First-principles data

LAK ΔSCF on r²SCAN geometries predicts that a Ga atom (with a share of the trapped electrons; neighbours O at 1.89, 1.95 and 1.98 Å; nearest metal Ga at 2.59 Å; 1.41 Å from the defect) at an O vacancy (charge 0; the missing O was bonded to 3 Ga; nearest metals Ga at 1.4 Å, Ga at 1.6 Å, Ga at 2.8 Å, Ga at 3.2 Å and Ga at 3.4 Å) in amorphous In-Ga-O with In:Ga = 1:5 (remark: not checked against measurements; a learned potential made the glass) has a XPS chemical shift ΔEb of the Ga 2p level relative to its mean in the defect-free film of -0.09 eV.